DFT results

| Compound | Space group | System | Functional | Remark | Result |
|---|---|---|---|---|---|
| MnFe2Co3 | P4/mmm | +2.4% biaxial strain in the (110) plane | r2SCAN | - | unit cell dimension a 2.856 Å; c 8.761 Å; density 7.985 g/cc; average nearest-neighbor distance 2.438 Å; shortest center-to-vertex distance in the Co coordination polyhedron 2.413 Å; longest Co bond length in the first coordination shell 3.092 Å |
| In$_{4}$NAs$_{2}$Sb | I$\bar{4}$ | - | BEEF-vdW | - | mean atomic volume 27.6 Å3/atom |
| AuPd | I41/amd | on the lattice of PtPd | TM | doubtful | mean Fermi velocity ⟨v$_{F}$⟩ 3.593 10⁵ m/s |
| ullmannite-type BiIrTe | - | - | LDA | doubtful: it includes the strain energy of another functional's geometry | formation energy per atom -0.24 eV per atom |
| ordered Ga$_{0.5}$Al$_{0.5}$Se$_{0.5}$S$_{0.5}$ | P3m1 | - | r²SCAN+D3(BJ) | - | Γ-point frequency of the computational cell's topmost phonon branch 437.9 1/cm |
| Ni$_{7}$Ge | Fm$\bar{3}$m | - | MS1 | - | net spin moment 0.48 μB per atom |
| Cu2HgSnS2Se2 | Fmm2 | - | r2SCAN | - | formation energy per atom -0.36 eV per atom |
| ordered Cs$_{0.75}$Rb$_{0.25}$AsH | P1 | at 2 GPa | r2SCAN | without LO-TO splitting | highest phonon wavenumber at q = 0 (without LO–TO splitting) 2028 1/cm |
| ordered Sr$_{0.5}$Ca$_{0.5}$RuSi$_{0.25}$Ge$_{0.75}$ | I4mm | +2.4% biaxial strain in the (001) plane, other dimensions held | HSE06 | - | DOS near E$_{F}$ (about ±0.4 eV) 0.251 states/eV per atom; E$_{strained}$ − E$_{unstrained}$ 17.36 meV atom⁻¹; mean in-plane normal stress in the tension-positive convention 5.023 GPa |
| Al$_{2}$GaB$_{2}$Sb$_{5}$ | R3m | -1.5% uniaxial strain along [0001] | r2SCAN | - | E$_{strained}$ − E$_{unstrained}$ 2.428 meV atom⁻¹; uniaxial stress (tension positive) -2.106 GPa |
| HfTiRuPtSb₂ | Cc | +0.8% [010] uniaxial strain | r2SCAN | without LO-TO splitting | highest phonon wavenumber at q = 0 (without LO–TO splitting) 253 1/cm |
| Co$_{4}$RhTa | F$\bar{4}$3m | - | PBEsol | - | bulk modulus B 248 GPa |